{"compound": "monoclinic Ga2 O4 Sr1", "space_group": "P21", "system": "in the SrAl2O4 lattice", "method": "r2SCAN", "wavenumber of the lowest-lying optical phonon at the Brillouin zone centre (negative if imaginary) [cm^-1]": 76.04, "mean high-frequency relative permittivity": 3.212, "directionally averaged long-wavelength refractive index": 1.792}